Relaxed structures from a DFT study of C substituting for Si at the coincidence interface of tetragonal MoSi2(110) with bcc Ta(110)

They can include metastable forms and reference structures, such as a clean host or a free molecule. Learned potentials proposed many of the starting structures, and made any amorphous part.

A periodic cell (CMo36Si71Ta56), relaxed in r2SCAN with the first 32 atoms held:
164
Lattice="-4.5389 7.8367 0 -9.0132 -7.8367 0 0 0 23.0665" pbc="T T T"
Ta -7.262 -4.161 19.727
Ta -6.916 -1.426 19.727
Ta -9.531 -0.243 19.727
Ta -9.186 2.493 19.727
Ta -10.165 -5.786 19.816
Ta -9.807 -2.971 19.803
Ta -4.37 -2.616 19.803
Ta -12.435 -1.868 19.816
Ta -1.448 -0.834 19.837
Ta -4.012 0.199 19.816
Ta -12.077 0.948 19.803
Ta -6.64 1.302 19.803
Ta -3.717 3.084 19.837
Ta -6.282 4.118 19.816
Si -9.293 -4.247 22.044
Si -4.885 -1.34 22.044
Si -11.562 -0.328 22.044
Si -7.155 2.578 22.044
Si -7.066 -5.446 22.104
Si -4.842 -4.059 22.104
Mo -7.089 -2.794 22.148
Si -9.336 -1.528 22.104
Si -7.111 -0.141 22.104
Si -2.608 -0.109 22.122
Mo -9.358 1.125 22.148
Si -2.557 2.359 22.122
Si -4.878 3.809 22.122
Si -4.826 6.277 22.122
Mo -9.31 -6.772 22.207
Mo -11.579 -2.854 22.207
Mo -4.868 1.185 22.207
Mo -7.137 5.104 22.207
Si -8.204 -6.078 1.319
Mo -10.459 -4.77 1.325
Mo -5.954 -4.752 1.298
Si -8.206 -3.465 1.296
Si -10.473 -2.16 1.319
Si -5.97 -2.124 1.299
Mo -12.729 -0.851 1.326
Mo -8.224 -0.834 1.299
Mo -3.72 -0.819 1.327
Si -10.476 0.455 1.296
Si -5.974 0.492 1.321
Si -1.452 0.473 1.33
Si -8.241 1.798 1.299
Si -3.715 1.776 1.331
Mo -5.99 3.101 1.327
Si -8.245 4.409 1.325
Si -3.721 4.392 1.331
Si -5.987 5.692 1.337
Mo -9.333 -6.713 3.584
Si -7.07 -5.399 3.577
Si -9.352 -4.106 3.576
Si -4.84 -4.106 3.6
Mo -11.602 -2.794 3.585
Mo -7.087 -2.799 3.584
Si -9.336 -1.48 3.577
Si -4.826 -1.484 3.585
Si -11.62 -0.188 3.576
Si -7.109 -0.187 3.576
Si -2.593 -0.19 3.582
Mo -9.363 1.129 3.584
Mo -4.846 1.126 3.584
Si -7.099 2.44 3.586
Si -2.575 2.437 3.579
Si -4.863 3.731 3.584
Mo -7.119 5.041 3.597
Si -4.846 6.355 3.581
Si -8.217 -6.067 5.836
Mo -10.465 -4.752 5.837
Si -8.206 -3.437 5.841
Si -10.487 -2.146 5.845
Si -5.972 -2.139 5.844
Mo -12.733 -0.831 5.834
Mo -8.225 -0.836 5.85
Mo -3.71 -0.829 5.835
Si -10.471 0.475 5.842
Si -1.44 0.477 5.841
Si -8.237 1.77 5.847
Si -3.728 1.771 5.845
Mo -5.976 3.084 5.837
Si -3.708 4.399 5.844
Si -5.996 5.689 5.845
Mo -5.946 -4.746 5.906
Si -5.962 0.478 5.85
Si -8.242 4.392 5.927
Mo -9.338 -6.731 8.092
Si -7.139 -5.469 8.123
C -5.396 -4.401 8.078
Si -9.339 -4.112 8.099
Mo -11.588 -2.812 8.096
Mo -7.056 -2.831 8.115
Si -9.342 -1.506 8.121
Si -4.818 -1.524 8.095
Si -11.605 -0.209 8.096
Si -7.107 -0.162 8.121
Si -2.582 -0.185 8.089
Mo -4.863 1.139 8.1
Mo -9.372 1.164 8.115
Si -2.589 2.431 8.092
Si -7.149 2.491 8.1
Si -4.846 3.731 8.088
Mo -7.065 5.09 8.109
Si -4.865 6.348 8.092
Mo -5.938 -4.74 10.245
Mo -10.44 -4.808 10.276
Mo -12.706 -0.884 10.276
Mo -8.223 -0.836 10.319
Mo -3.729 -0.769 10.275
Mo -6.007 3.157 10.277
Si -8.149 -6.199 10.447
Si -8.191 -3.486 10.389
Si -10.423 -2.284 10.443
Si -5.967 -2.1 10.366
Si -10.464 0.437 10.37
Si -1.42 0.408 10.364
Si -6.021 0.621 10.432
Si -8.25 1.821 10.388
Si -3.744 1.854 10.364
Si -3.688 4.323 10.366
Si -8.282 4.537 10.432
Si -6.006 5.777 10.367
Ta -2.581 1.125 12.648
Ta -4.847 5.046 12.648
Ta -9.027 -7.744 12.672
Ta -8.669 -4.927 12.687
Ta -11.295 -3.825 12.672
Ta -5.785 -3.391 12.729
Ta -2.878 -1.761 12.668
Ta -10.938 -1 12.68
Ta -5.502 -0.663 12.673
Ta -10.647 1.727 12.731
Ta -5.148 2.16 12.671
Ta -7.77 3.262 12.687
Ta -8.395 -2.198 12.754
Ta -8.039 0.532 12.754
Ta -7.255 -4.19 15.084
Ta -9.84 -3.056 15.098
Ta -4.335 -2.53 15.091
Ta -6.915 -1.394 15.088
Ta -1.446 -0.833 15.085
Ta -9.525 -0.271 15.085
Ta -4.013 0.273 15.056
Ta -12.106 0.865 15.091
Ta -6.601 1.391 15.096
Ta -1.146 1.977 15.058
Ta -9.185 2.523 15.085
Ta -3.714 3.086 15.085
Ta -6.283 4.195 15.058
Ta -3.416 5.898 15.057
Ta -8.706 -5.017 17.385
Ta -5.782 -3.353 17.39
Ta -8.393 -2.232 17.394
Ta -2.88 -1.684 17.425
Ta -10.976 -1.098 17.385
Ta -5.468 -0.569 17.384
Ta -0.013 0.018 17.426
Ta -8.051 0.566 17.394
Ta -2.581 1.126 17.399
Ta -10.663 1.687 17.391
Ta -5.148 2.235 17.426
Ta -7.738 3.351 17.387
Ta -2.283 3.936 17.426
Ta -4.85 5.045 17.399

A periodic cell (CMo36Si71Ta56), relaxed in r2SCAN with the first 32 atoms held:
164
Lattice="-4.5389 7.8367 0 -9.0132 -7.8367 0 0 0 23.0665" pbc="T T T"
Ta -7.262 -4.161 19.727
Ta -6.916 -1.426 19.727
Ta -9.531 -0.243 19.727
Ta -9.186 2.493 19.727
Ta -10.165 -5.786 19.816
Ta -9.807 -2.971 19.803
Ta -4.37 -2.616 19.803
Ta -12.435 -1.868 19.816
Ta -1.448 -0.834 19.837
Ta -4.012 0.199 19.816
Ta -12.077 0.948 19.803
Ta -6.64 1.302 19.803
Ta -3.717 3.084 19.837
Ta -6.282 4.118 19.816
Si -9.293 -4.247 22.044
Si -4.885 -1.34 22.044
Si -11.562 -0.328 22.044
Si -7.155 2.578 22.044
Si -7.066 -5.446 22.104
Si -4.842 -4.059 22.104
Mo -7.089 -2.794 22.148
Si -9.336 -1.528 22.104
Si -7.111 -0.141 22.104
Si -2.608 -0.109 22.122
Mo -9.358 1.125 22.148
Si -2.557 2.359 22.122
Si -4.878 3.809 22.122
Si -4.826 6.277 22.122
Mo -9.31 -6.772 22.207
Mo -11.579 -2.854 22.207
Mo -4.868 1.185 22.207
Mo -7.137 5.104 22.207
Si -8.199 -6.084 1.32
Mo -10.454 -4.774 1.324
Mo -5.95 -4.758 1.292
Si -8.202 -3.47 1.299
Si -10.468 -2.165 1.321
Si -5.967 -2.129 1.298
Mo -12.724 -0.856 1.323
Mo -8.22 -0.841 1.292
Mo -3.715 -0.823 1.323
Si -10.471 0.448 1.299
Si -5.97 0.485 1.321
Si -1.447 0.469 1.333
Si -8.237 1.789 1.298
Si -3.708 1.77 1.331
Mo -5.984 3.095 1.323
Si -8.24 4.403 1.321
Si -3.715 4.387 1.333
Si -5.978 5.688 1.332
Mo -9.323 -6.723 3.584
Si -7.058 -5.41 3.579
Si -9.342 -4.116 3.581
Si -4.833 -4.12 3.578
Mo -11.593 -2.803 3.585
Mo -7.082 -2.806 3.575
Si -9.328 -1.491 3.581
Si -4.821 -1.493 3.579
Si -11.611 -0.198 3.581
Si -7.103 -0.201 3.579
Si -2.583 -0.198 3.581
Mo -9.35 1.112 3.575
Mo -4.837 1.114 3.58
Si -7.09 2.424 3.579
Si -2.566 2.427 3.584
Si -4.852 3.719 3.582
Mo -7.107 5.032 3.58
Si -4.834 6.346 3.582
Si -8.204 -6.079 5.849
Mo -10.453 -4.766 5.835
Mo -5.938 -4.774 5.847
Si -8.19 -3.456 5.848
Mo -3.695 -0.859 5.827
Mo -12.723 -0.848 5.84
Si -5.954 0.459 5.839
Si -1.427 0.466 5.844
Mo -5.973 3.076 5.829
Si -8.217 4.38 5.842
Si -3.696 4.381 5.846
Si -5.982 5.675 5.843
Si -10.472 -2.162 5.855
Si -5.961 -2.166 5.852
Mo -8.208 -0.849 5.853
Si -10.454 0.46 5.85
Si -8.228 1.753 5.857
Si -3.714 1.757 5.854
Mo -4.808 1.131 8.024
Mo -9.302 -6.745 8.103
Si -7.056 -5.443 8.128
Si -9.334 -4.14 8.112
Si -4.813 -4.101 8.12
Mo -11.584 -2.82 8.107
Mo -7.077 -2.836 8.124
Si -9.319 -1.531 8.141
Si -4.83 -1.465 8.105
Si -11.595 -0.219 8.112
Si -2.563 -0.196 8.081
Mo -9.341 1.102 8.149
Si -7.061 2.407 8.114
Si -2.584 2.411 8.104
Si -4.832 3.712 8.092
Mo -7.105 5.036 8.095
Si -4.843 6.33 8.101
Si -7.062 -0.194 8.15
Mo -10.456 -4.848 10.296
Mo -5.929 -4.765 10.344
Si -5.952 -2.03 10.314
Mo -12.704 -0.918 10.296
Mo -3.695 -0.83 10.272
Si -8.219 1.814 10.321
Mo -6.018 3.126 10.286
Si -8.154 -6.221 10.444
Si -8.176 -3.492 10.384
Si -10.411 -2.3 10.448
Mo -8.222 -0.869 10.357
Si -10.458 0.42 10.413
Si -1.429 0.379 10.351
Si -3.859 1.747 10.362
Si -3.696 4.252 10.374
Si -8.295 4.518 10.424
Si -6.014 5.735 10.352
C -6.743 1.45 11.487
Ta -5.568 -0.514 12.544
Ta -2.602 1.143 12.635
Ta -4.86 5.062 12.643
Ta -9.051 -7.738 12.672
Ta -8.69 -4.925 12.679
Ta -11.308 -3.81 12.677
Ta -5.802 -3.305 12.717
Ta -2.904 -1.725 12.659
Ta -10.966 -1.008 12.698
Ta -7.809 3.283 12.682
Ta -8.43 -2.197 12.756
Ta -8.167 0.546 12.836
Ta -10.706 1.746 12.769
Ta -5.141 2.232 12.773
Ta -4.043 0.3 15.028
Ta -7.271 -4.161 15.076
Ta -9.856 -3.049 15.107
Ta -4.359 -2.491 15.053
Ta -6.931 -1.365 15.054
Ta -1.469 -0.814 15.082
Ta -9.565 -0.261 15.126
Ta -12.136 0.877 15.104
Ta -6.629 1.417 15.148
Ta -1.162 1.987 15.061
Ta -9.213 2.56 15.096
Ta -3.721 3.109 15.109
Ta -6.31 4.224 15.052
Ta -3.431 5.91 15.065
Ta -8.719 -5.007 17.387
Ta -5.786 -3.335 17.378
Ta -8.396 -2.223 17.391
Ta -2.896 -1.674 17.411
Ta -10.991 -1.093 17.396
Ta -5.481 -0.554 17.382
Ta -0.025 0.028 17.431
Ta -8.069 0.571 17.412
Ta -2.592 1.128 17.398
Ta -10.677 1.703 17.397
Ta -5.155 2.247 17.441
Ta -7.747 3.364 17.396
Ta -2.291 3.939 17.431
Ta -4.866 5.058 17.401

A periodic cell (CMo36Si71Ta56), relaxed in r2SCAN with the first 32 atoms held:
164
Lattice="-4.5389 7.8367 0 -9.0132 -7.8367 0 0 0 23.0665" pbc="T T T"
Ta -7.262 -4.161 19.727
Ta -6.916 -1.426 19.727
Ta -9.531 -0.243 19.727
Ta -9.186 2.493 19.727
Ta -10.165 -5.786 19.816
Ta -9.807 -2.971 19.803
Ta -4.37 -2.616 19.803
Ta -12.435 -1.868 19.816
Ta -1.448 -0.834 19.837
Ta -4.012 0.199 19.816
Ta -12.077 0.948 19.803
Ta -6.64 1.302 19.803
Ta -3.717 3.084 19.837
Ta -6.282 4.118 19.816
Si -9.293 -4.247 22.044
Si -4.885 -1.34 22.044
Si -11.562 -0.328 22.044
Si -7.155 2.578 22.044
Si -7.066 -5.446 22.104
Si -4.842 -4.059 22.104
Mo -7.089 -2.794 22.148
Si -9.336 -1.528 22.104
Si -7.111 -0.141 22.104
Si -2.608 -0.109 22.122
Mo -9.358 1.125 22.148
Si -2.557 2.359 22.122
Si -4.878 3.809 22.122
Si -4.826 6.277 22.122
Mo -9.31 -6.772 22.207
Mo -11.579 -2.854 22.207
Mo -4.868 1.185 22.207
Mo -7.137 5.104 22.207
Si -8.217 -6.092 1.322
Mo -10.473 -4.784 1.323
Mo -5.966 -4.766 1.29
Si -8.22 -3.478 1.294
Si -10.486 -2.174 1.322
Si -5.983 -2.136 1.3
Mo -12.742 -0.865 1.323
Mo -8.236 -0.848 1.29
Mo -3.731 -0.832 1.323
Si -10.489 0.44 1.294
Si -5.986 0.477 1.319
Si -1.464 0.459 1.331
Si -8.252 1.783 1.299
Si -3.726 1.761 1.336
Mo -6.001 3.086 1.323
Si -8.256 4.395 1.319
Si -3.734 4.377 1.33
Si -5.996 5.679 1.335
Mo -9.358 -6.74 3.582
Si -7.091 -5.424 3.574
Si -9.374 -4.132 3.581
Si -4.863 -4.133 3.578
Mo -11.628 -2.822 3.581
Mo -7.112 -2.82 3.568
Si -9.36 -1.508 3.574
Si -4.851 -1.508 3.581
Si -11.644 -0.214 3.576
Si -7.131 -0.215 3.576
Si -2.617 -0.217 3.588
Mo -9.38 1.098 3.567
Mo -4.867 1.097 3.586
Si -7.119 2.409 3.582
Si -2.599 2.41 3.584
Si -4.886 3.701 3.587
Mo -7.138 5.016 3.584
Si -4.868 6.328 3.581
Si -8.252 -6.102 5.843
Mo -10.508 -4.794 5.831
Mo -5.981 -4.799 5.83
Si -10.523 -2.189 5.837
Si -6.004 -2.183 5.843
Mo -12.776 -0.876 5.833
Mo -8.261 -0.866 5.828
Mo -3.748 -0.877 5.849
Si -10.508 0.439 5.837
Si -1.478 0.439 5.845
Si -8.278 1.73 5.845
Mo -6.014 3.042 5.844
Si -3.746 4.355 5.847
Si -6.034 5.649 5.848
Si -8.235 -3.479 5.855
Si -5.997 0.433 5.86
Si -3.763 1.727 5.859
Si -8.267 4.354 5.858
Mo -7.16 -2.856 8.041
Mo -9.374 -6.783 8.091
Si -7.127 -5.465 8.1
Si -9.374 -4.157 8.102
Si -4.9 -4.118 8.133
Mo -11.652 -2.862 8.098
Si -9.399 -1.561 8.076
Si -7.144 -0.256 8.137
Si -11.656 -0.244 8.098
Si -2.626 -0.238 8.111
Mo -9.407 1.075 8.102
Mo -4.892 1.092 8.127
Si -7.158 2.382 8.119
Si -2.617 2.383 8.102
Si -4.891 3.671 8.119
Mo -7.148 4.99 8.118
Si -4.899 6.301 8.09
Si -4.899 -1.544 8.164
Mo -10.456 -4.863 10.291
Mo -5.992 -4.84 10.313
Mo -12.761 -0.957 10.282
Mo -8.339 -0.858 10.274
Mo -3.728 -0.821 10.32
Si -10.551 0.413 10.343
Mo -6.073 3.04 10.335
Si -8.193 -6.233 10.397
Si -8.136 -3.443 10.361
Si -3.877 -3.345 10.373
Si -10.43 -2.337 10.423
Si -1.449 0.319 10.39
Si -6.046 0.385 10.437
Si -8.329 1.778 10.374
Si -3.757 1.768 10.374
Si -3.711 4.24 10.398
Si -6.046 5.657 10.359
C -6.748 -1.093 11.621
Ta -5.716 -3.162 12.496
Ta -8.573 -4.881 12.632
Ta -10.866 -0.97 12.639
Ta -8.952 -7.68 12.664
Ta -11.223 -3.756 12.672
Ta -2.792 -1.684 12.684
Ta -7.887 0.618 12.747
Ta -2.504 1.2 12.675
Ta -10.534 1.768 12.703
Ta -5.046 2.317 12.718
Ta -7.729 3.346 12.69
Ta -4.793 5.107 12.659
Ta -8.325 -2.144 12.786
Ta -5.263 -0.44 12.905
Ta -10.084 -5.81 15.05
Ta -7.191 -4.122 15.017
Ta -9.139 2.583 15.044
Ta -9.79 -3.018 15.103
Ta -4.295 -2.473 15.073
Ta -12.366 -1.883 15.057
Ta -1.372 -0.783 15.098
Ta -9.467 -0.21 15.059
Ta -12.041 0.915 15.078
Ta -6.553 1.465 15.117
Ta -3.652 3.162 15.109
Ta -6.245 4.259 15.073
Ta -6.86 -1.337 15.164
Ta -3.909 0.358 15.154
Ta -8.986 -7.794 17.43
Ta -8.671 -4.991 17.372
Ta -11.262 -3.865 17.429
Ta -5.761 -3.324 17.384
Ta -8.368 -2.207 17.4
Ta -2.849 -1.663 17.436
Ta -10.945 -1.06 17.381
Ta -5.433 -0.541 17.419
Ta -8.025 0.594 17.407
Ta -2.532 1.16 17.422
Ta -10.632 1.721 17.37
Ta -5.123 2.27 17.444
Ta -7.723 3.379 17.372
Ta -4.818 5.076 17.409

A periodic cell (CMo36Si71Ta56), relaxed in r2SCAN with the first 32 atoms held:
164
Lattice="-4.5389 7.8367 0 -9.0132 -7.8367 0 0 0 23.0665" pbc="T T T"
Ta -7.262 -4.161 19.727
Ta -6.916 -1.426 19.727
Ta -9.531 -0.243 19.727
Ta -9.186 2.493 19.727
Ta -10.165 -5.786 19.816
Ta -9.807 -2.971 19.803
Ta -4.37 -2.616 19.803
Ta -12.435 -1.868 19.816
Ta -1.448 -0.834 19.837
Ta -4.012 0.199 19.816
Ta -12.077 0.948 19.803
Ta -6.64 1.302 19.803
Ta -3.717 3.084 19.837
Ta -6.282 4.118 19.816
Si -9.293 -4.247 22.044
Si -4.885 -1.34 22.044
Si -11.562 -0.328 22.044
Si -7.155 2.578 22.044
Si -7.066 -5.446 22.104
Si -4.842 -4.059 22.104
Mo -7.089 -2.794 22.148
Si -9.336 -1.528 22.104
Si -7.111 -0.141 22.104
Si -2.608 -0.109 22.122
Mo -9.358 1.125 22.148
Si -2.557 2.359 22.122
Si -4.878 3.809 22.122
Si -4.826 6.277 22.122
Mo -9.31 -6.772 22.207
Mo -11.579 -2.854 22.207
Mo -4.868 1.185 22.207
Mo -7.137 5.104 22.207
Si -8.216 -6.088 1.319
Mo -10.473 -4.78 1.321
Mo -5.967 -4.763 1.29
Si -8.22 -3.475 1.294
Si -10.486 -2.17 1.321
Si -5.984 -2.133 1.296
Mo -12.742 -0.862 1.321
Mo -8.237 -0.845 1.29
Mo -3.733 -0.828 1.32
Si -10.489 0.444 1.295
Si -5.987 0.481 1.318
Si -1.465 0.463 1.328
Si -8.253 1.785 1.298
Si -3.726 1.765 1.332
Mo -6.002 3.09 1.321
Si -8.257 4.398 1.318
Si -3.735 4.381 1.329
Si -5.996 5.683 1.333
Mo -9.357 -6.732 3.577
Si -7.091 -5.419 3.572
Si -9.376 -4.126 3.576
Si -4.865 -4.127 3.576
Mo -11.629 -2.815 3.579
Mo -7.115 -2.814 3.57
Si -9.362 -1.5 3.574
Si -4.853 -1.502 3.576
Si -11.644 -0.207 3.575
Si -7.133 -0.208 3.572
Si -2.617 -0.208 3.579
Mo -9.382 1.104 3.572
Mo -4.87 1.103 3.578
Si -7.122 2.416 3.58
Si -2.601 2.416 3.58
Si -4.888 3.707 3.585
Mo -7.14 5.023 3.577
Si -4.869 6.335 3.577
Si -8.252 -6.093 5.839
Mo -10.504 -4.784 5.826
Mo -5.988 -4.78 5.838
Si -8.241 -3.47 5.834
Si -10.528 -2.18 5.839
Si -6.012 -2.175 5.848
Mo -12.774 -0.864 5.827
Mo -8.259 -0.862 5.839
Mo -3.741 -0.871 5.826
Si -10.506 0.45 5.839
Si -6.005 0.448 5.841
Si -1.477 0.45 5.835
Mo -6.021 3.059 5.832
Si -8.262 4.364 5.846
Si -3.752 4.36 5.842
Si -6.031 5.656 5.842
Si -8.274 1.744 5.857
Si -3.767 1.741 5.86
Mo -4.871 1.1 8.04
Mo -9.364 -6.768 8.087
Si -7.126 -5.452 8.107
Si -9.405 -4.158 8.098
Si -4.87 -4.121 8.114
Mo -11.652 -2.852 8.085
Mo -7.146 -2.848 8.113
Si -9.404 -1.548 8.077
Si -4.875 -1.465 8.091
Si -11.661 -0.236 8.092
Si -2.609 -0.219 8.088
Mo -9.421 1.103 8.118
Si -2.644 2.38 8.101
Si -4.898 3.676 8.123
Mo -7.159 5.007 8.101
Si -4.896 6.302 8.082
Si -7.144 -0.191 8.162
Si -7.132 2.376 8.161
Si -5.973 -2.018 10.218
Mo -10.523 -4.883 10.282
Mo -6.017 -4.755 10.327
Mo -12.766 -0.949 10.274
Mo -8.379 -0.906 10.28
Mo -3.691 -0.872 10.289
Si -10.565 0.431 10.347
Mo -6.072 3.097 10.346
Si -6.023 5.663 10.341
Si -8.215 -6.232 10.403
Si -8.309 -3.513 10.371
Si -10.49 -2.32 10.4
Si -1.442 0.332 10.373
Si -8.311 1.738 10.402
Si -3.908 1.672 10.375
Si -3.731 4.198 10.409
Si -8.336 4.47 10.424
C -6.825 -1.227 11.706
Ta -10.866 -0.968 12.648
Ta -2.508 1.188 12.639
Ta -8.945 -7.695 12.665
Ta -8.575 -4.922 12.659
Ta -11.21 -3.758 12.669
Ta -5.703 -3.216 12.678
Ta -2.79 -1.716 12.676
Ta -7.881 0.539 12.709
Ta -10.514 1.766 12.711
Ta -7.701 3.278 12.692
Ta -4.777 5.131 12.663
Ta -5.246 -0.42 12.814
Ta -5.009 2.37 12.768
Ta -8.378 -2.223 12.853
Ta -10.094 -5.829 15.05
Ta -7.188 -4.145 15.061
Ta -9.802 -3.036 15.132
Ta -4.286 -2.477 15.083
Ta -12.37 -1.887 15.066
Ta -1.378 -0.79 15.097
Ta -9.465 -0.23 15.07
Ta -3.921 0.346 15.111
Ta -12.04 0.901 15.084
Ta -6.546 1.448 15.098
Ta -9.126 2.57 15.059
Ta -3.649 3.157 15.104
Ta -6.244 4.249 15.078
Ta -6.846 -1.349 15.165
Ta -8.991 -7.799 17.433
Ta -8.673 -5 17.38
Ta -11.268 -3.876 17.429
Ta -5.756 -3.325 17.398
Ta -8.37 -2.21 17.413
Ta -2.851 -1.67 17.43
Ta -10.95 -1.067 17.386
Ta -5.433 -0.539 17.417
Ta -8.02 0.588 17.404
Ta -2.539 1.145 17.41
Ta -10.631 1.714 17.374
Ta -5.123 2.266 17.441
Ta -7.718 3.372 17.381
Ta -4.823 5.073 17.416

A slab (CMo36Si71Ta56), relaxed in r2SCAN with the first 32 atoms held:
164
Lattice="-4.5389 7.8367 0 -9.0132 -7.8367 0 0 0 33.63" pbc="T T F"
Ta -7.262 -4.16 13.429
Ta -6.917 -1.425 13.429
Ta -9.532 -0.241 13.429
Ta -9.186 2.494 13.429
Ta -10.166 -5.785 13.518
Ta -9.808 -2.969 13.505
Ta -4.371 -2.615 13.505
Ta -12.436 -1.866 13.518
Ta -1.448 -0.833 13.539
Ta -4.013 0.201 13.518
Ta -12.078 0.949 13.505
Ta -6.64 1.304 13.505
Ta -3.718 3.086 13.539
Ta -6.283 4.119 13.518
Si -9.293 -4.246 15.746
Si -4.886 -1.339 15.746
Si -11.563 -0.327 15.746
Si -7.155 2.58 15.746
Si -7.067 -5.445 15.807
Si -4.843 -4.058 15.807
Mo -7.089 -2.792 15.85
Si -9.337 -1.526 15.807
Si -7.112 -0.139 15.807
Si -2.609 -0.108 15.824
Mo -9.359 1.126 15.85
Si -2.557 2.36 15.824
Si -4.878 3.811 15.824
Si -4.827 6.279 15.824
Mo -9.31 -6.771 15.909
Mo -11.58 -2.852 15.909
Mo -4.868 1.186 15.909
Mo -7.138 5.105 15.909
C -6.625 1.409 6.142
Ta -8.39 0.388 6.41
Ta -4.864 2.427 6.426
Ta -8.7 -5.044 6.504
Ta -11.271 -3.918 6.5
Ta -5.822 -3.356 6.45
Ta -8.432 -2.342 6.472
Ta -2.888 -1.662 6.455
Ta -10.997 -1.118 6.505
Ta -5.537 -0.471 6.48
Ta -0.021 0.002 6.503
Ta -2.481 1.1 6.499
Ta -10.767 1.716 6.484
Ta -7.708 3.292 6.48
Ta -4.822 5.152 6.486
Ta -6.622 1.405 8.649
Ta -4.353 -2.511 8.679
Ta -6.961 -1.395 8.721
Ta -4.037 0.303 8.734
Ta -9.213 2.51 8.723
Ta -6.284 4.205 8.735
Ta -10.14 -5.876 8.83
Ta -7.24 -4.181 8.774
Ta -9.847 -3.085 8.807
Ta -12.422 -1.942 8.817
Ta -1.472 -0.843 8.795
Ta -9.576 -0.298 8.827
Ta -12.125 0.848 8.816
Ta -3.669 3.113 8.848
Ta -8.704 -5.013 11.115
Ta -5.76 -3.339 11.079
Ta -8.385 -2.233 11.099
Ta -2.903 -1.703 11.115
Ta -10.983 -1.091 11.116
Ta -5.482 -0.56 11.064
Ta -8.047 0.57 11.081
Ta -2.602 1.11 11.121
Ta -10.66 1.694 11.101
Ta -5.165 2.224 11.12
Ta -7.736 3.332 11.064
Ta -4.871 5.042 11.119
Ta -0.03 0.022 11.154
Ta -2.289 3.935 11.156
Si -8.206 -6.077 18.088
Mo -10.461 -4.768 18.092
Mo -5.955 -4.751 18.06
Si -8.209 -3.463 18.065
Si -10.475 -2.158 18.089
Si -5.97 -2.12 18.064
Mo -12.73 -0.85 18.093
Mo -8.224 -0.833 18.06
Mo -3.719 -0.816 18.091
Si -10.478 0.455 18.066
Si -5.974 0.493 18.09
Si -1.454 0.475 18.102
Si -8.24 1.798 18.064
Si -3.714 1.777 18.101
Mo -5.988 3.102 18.092
Si -8.243 4.41 18.089
Si -3.722 4.393 18.102
Si -5.983 5.695 18.102
Mo -9.336 -6.712 20.349
Si -7.072 -5.398 20.341
Si -9.352 -4.103 20.348
Si -4.839 -4.105 20.342
Mo -7.091 -2.791 20.336
Si -9.34 -1.478 20.345
Si -11.621 -0.186 20.348
Si -7.107 -0.186 20.344
Mo -9.359 1.124 20.337
Mo -4.845 1.127 20.349
Mo -7.115 5.044 20.349
Mo -11.605 -2.792 20.352
Si -4.829 -1.48 20.351
Si -2.593 -0.187 20.355
Si -7.098 2.437 20.352
Si -2.579 2.437 20.356
Si -4.861 3.73 20.356
Si -4.847 6.356 20.354
Si -8.22 -6.063 22.609
Mo -5.955 -4.752 22.592
Mo -10.469 -4.75 22.599
Si -8.208 -3.439 22.603
Si -10.484 -2.143 22.617
Si -5.967 -2.14 22.616
Mo -12.742 -0.833 22.605
Mo -8.219 -0.83 22.607
Mo -3.707 -0.841 22.601
Si -10.479 0.477 22.606
Si -5.961 0.479 22.611
Si -1.449 0.476 22.614
Si -8.235 1.775 22.617
Si -3.727 1.772 22.64
Mo -5.983 3.09 22.602
Si -8.233 4.395 22.614
Si -3.715 4.395 22.617
Si -5.994 5.691 22.617
Mo -9.337 -6.716 24.85
Mo -7.092 -2.805 24.835
Mo -9.375 1.129 24.839
Mo -4.81 1.145 24.814
Mo -7.116 5.041 24.849
Si -7.077 -5.402 24.868
Si -9.354 -4.1 24.884
Si -4.837 -4.104 24.878
Mo -11.601 -2.782 24.854
Si -9.319 -1.466 24.899
Si -4.84 -1.449 24.926
Si -11.627 -0.19 24.9
Si -7.088 -0.176 24.925
Si -2.606 -0.196 24.903
Si -7.078 2.408 24.923
Si -2.573 2.443 24.893
Si -4.875 3.724 24.902
Si -4.847 6.354 24.896
Mo -5.977 -4.765 27.006
Mo -10.469 -4.732 27.035
Si -8.237 -6.07 27.115
Si -8.181 -3.432 27.114
Si -5.976 -2.194 27.13
Si -10.449 -2.122 27.104
Mo -12.751 -0.854 27.053
Mo -3.722 -0.859 27.076
Mo -8.183 -0.81 27.054
Si -10.462 0.496 27.119
Si -1.436 0.502 27.109
Si -8.289 1.795 27.133
Si -3.743 1.767 27.091
Mo -6.009 3.077 27.07
Si -8.27 4.372 27.109
Si -3.696 4.383 27.102
Si -6.051 5.655 27.098
